Crystal; System; Method; Remark; +1/0 trap level above the valence band edge of amorphous InGaZnO4 [eV]
interstitial O near the interface of amorphous SiO2 on amorphous InGaZnO4; 1.7 Å into the amorphous InGaZnO4 from interface 2, bonded to 1 O at charge +2, bonded to 1 Ga + 1 In + 1 Zn at charge -2; r2SCAN meta-GGA; "one site in one model; the glass itself may hold the carrier; the same calculation in HSE06 missed its lab check"; 0.23